r²SCAN gives the neutral V_Cd defect in Cd2TiO4 (space group Pbam, orthorhombic) a vacancy-induced change in total magnetic moment of 0.00 Bohr magnetons.

r2SCAN+rVV10 predicts that Ruddlesden-Popper barium orthostannate has a calculated band-gap energy of 3.51 eV.

r²SCAN gives Ca4ZnO5 (space group R-3m, rhombohedral) a theoretical density of 3.96 g/cm^3, an E_compound − E_competing phases of 52 meV atom⁻¹ and an E_coh per atom of 5.24 eV per atom.

r²SCAN predicts that HfTi5N5 (space group Cm, monoclinic) has an enthalpy of formation of -1.82 eV per atom.